AuGaTe2 (R3m) | PW91 | enthalpy of formation: -0.21 eV per atom